crystal & space group & system & theory & result \\
\hline
RhNi2Fe3 & P3m1 & - & DFT-PBEsol & mean density of states in a window of roughly ±0.2 eV centred on E_F 0.914 states/eV per atom; spin polarization near the Fermi level -45.46 %; maximum spin magnetic moment on a single atom 2.801 Bohr magnetons \\
D023 zirconium trialuminide & #139 & - & DFT-r2SCAN & mean density of states in a window of roughly ±0.2 eV centred on E_F 0.253 states/eV per atom \\
ZrTiIr4 & F-43m & - & r²SCAN+SOC & mean density of states in a window of roughly ±0.2 eV centred on E_F 1.029 states/eV per atom \\
cubic molybdenum (Mo) & #225 & - & DFT-PBEsol & mean density of states in a window of roughly ±0.2 eV centred on E_F 1.250 states/eV per atom; average v_F 5.513 10⁵ m/s \\
tetragonal ruthenium dioxide (RuO2) & #136 & under biaxial strain of -1% in the (001) plane & DFT (LDA) & mean density of states in a window of roughly ±0.2 eV centred on E_F 0.532 states/eV per atom; strain energy 2.919 meV atom⁻¹; direction-averaged in-plane stress σ_ip (positive for tension) -4.792 GPa \\
NbW2S6 & - & ultrathin sheet, both in-plane lattice constants changed by +1% & r²SCAN+rVV10 & mean density of states in a window of roughly ±0.2 eV centred on E_F 0.293 states/eV per atom \\
orthorhombic TiTaSiGe & #25 & - & LDA+SOC & mean density of states in a window of roughly ±0.2 eV centred on E_F 0.513 states/eV per atom \\
orthorhombic VMo3P4 & #25 & uniaxially strained by +2% along [001] & LAK & mean density of states in a window of roughly ±0.2 eV centred on E_F 0.528 states/eV per atom \\